Within hybrid DFT (HSE06), a palladium-for-copper substitution (site 1 of 3) in AuCu6Sn5 (P-6m2) (1 of 18 replaced) is found to have a mean density of states in a window of roughly ±0.4 eV centred on EF of 0.286 states/eV per atom.
NiCuZnAl (P4mm) was studied in DFT (PBEsol), where its mean density of states in a window of roughly ±0.2 eV centred on EF equals 0.339 states/eV per atom, its Fermi-surface average of vF equals 8.080 10⁵ m/s, its polycrystalline shear modulus in the Voigt-Reuss-Hill approximation equals 53.54 GPa, its Hill Young's modulus EH equals 143.7 GPa, its C11 equals 175.5 GPa and its C12 equals 143.2 GPa.